Computed values

hexagonal VW3N4 (vanadium tungsten nitride) (space group P-6m2) by DFT (PBEsol) → DOS near E_F (about ±0.2 eV) 0.423 states/eV per atom, arithmetic mean of the Voigt and Reuss shear moduli 210.6 GPa, aggregate Young's modulus Y (VRH) 535.5 GPa, elastic constant C11 691.3 GPa, elastic constant C12 197.4 GPa, elastic constant C13 238.6 GPa
tetragonal TiCu intermetallic (space group P4/mmm), lattice fixed to that of MoCu by DFT (PBEsol) → DOS near E_F (about ±0.2 eV) 0.890 states/eV per atom, average electron speed at the Fermi level 4.396 10⁵ m/s, maximum local spin moment 0.000 Bohr magnetons, polarization-averaged intraband plasma energy 6.400 eV, intraband plasma energy for polarisation parallel to the basal plane 6.944 eV, ħω_p,c 5.141 eV
Cu3Au-type PtCu3, -1.2% [001] uniaxial strain by DFT (PBEsol) → DOS near E_F (about ±0.2 eV) 0.458 states/eV per atom, average electron speed at the Fermi level 5.044 10⁵ m/s, polarization-averaged intraband plasma energy 6.633 eV, intraband plasma energy for polarisation parallel to the basal plane 6.588 eV, ħω_p,c 6.721 eV, orientationally averaged ρλ figure of merit 8.557 10⁻¹⁶ Ω m²
Ti2CAs (space group R-3m) by DFT (PBEsol) → DOS near E_F (about ±0.2 eV) 0.773 states/eV per atom, average electron speed at the Fermi level 2.984 10⁵ m/s, arithmetic mean of the Voigt and Reuss shear moduli 44.72 GPa, aggregate Young's modulus Y (VRH) 123.5 GPa, elastic constant C11 219.1 GPa, elastic constant C12 176.0 GPa
alpha-TiAu by DFT (PBE) → DOS near E_F (about ±0.2 eV) 0.523 states/eV per atom, average electron speed at the Fermi level 3.978 10⁵ m/s
rock salt lanthanum monosulfide (space group Fm-3m), +1% isotropic strain within the (001) plane by DFT (PBEsol) → DOS near E_F (about ±0.2 eV) 0.572 states/eV per atom, average electron speed at the Fermi level 6.914 10⁵ m/s, polarization-averaged intraband plasma energy 5.773 eV, intraband plasma energy for polarisation parallel to the basal plane 5.723 eV, ħω_p,c 5.872 eV, orientationally averaged ρλ figure of merit 11.07 10⁻¹⁶ Ω m²
cubic TaNb intermetallic (space group Pm-3m), lattice fixed to that of TaMo by PW91 → DOS near E_F (about ±0.2 eV) 1.386 states/eV per atom, average electron speed at the Fermi level 5.636 10⁵ m/s, polarization-averaged intraband plasma energy 9.632 eV, orientationally averaged ρλ figure of merit 3.823 10⁻¹⁶ Ω m²
niccolite (nickel arsenide) by DFT (PBEsol) → DOS near E_F (about ±0.2 eV) 0.553 states/eV per atom, average electron speed at the Fermi level 5.749 10⁵ m/s, polarization-averaged intraband plasma energy 6.558 eV, intraband plasma energy for polarisation parallel to the basal plane 6.528 eV, ħω_p,c 6.617 eV, orientationally averaged ρλ figure of merit 7.950 10⁻¹⁶ Ω m²
VTa2C3 (space group P-3m1) by DFT (LDA) → DOS near E_F (about ±0.2 eV) 0.423 states/eV per atom
hexagonal niobium diboride, -0.5% [0001] uniaxial strain by DFT (PBEsol) → DOS near E_F (about ±0.2 eV) 0.329 states/eV per atom, average electron speed at the Fermi level 8.315 10⁵ m/s, polarization-averaged intraband plasma energy 8.510 eV, intraband plasma energy for polarisation parallel to the basal plane 8.377 eV, ħω_p,c 8.771 eV, orientationally averaged ρλ figure of merit 6.051 10⁻¹⁶ Ω m²
rhombohedral double perovskite Ba2LaIrO6 by DFT (PBE) → DOS near E_F (about ±0.2 eV) 0.353 states/eV per atom, spin polarization near E_F -95.08 %, maximum local spin moment 0.810 Bohr magnetons
hexagonal beryllium (space group P6_3/mmc) by DFT (PBEsol) → DOS near E_F (about ±0.2 eV) 0.059 states/eV per atom, arithmetic mean of the Voigt and Reuss shear moduli 158.4 GPa, aggregate Young's modulus Y (VRH) 333.5 GPa, elastic constant C11 317.8 GPa, elastic constant C12 31.31 GPa, elastic constant C13 10.39 GPa [lab value: shear modulus = 150 GPa (polycrystal), Young's modulus = 287 GPa (hcp), C11 = 298.7 GPa (hexagonal, single crystal, 150 K), C12 = 26.7 GPa (hcp, single crystal, 298 K), C13 = 14 GPa (single crystal, 298 K, adiabatic)]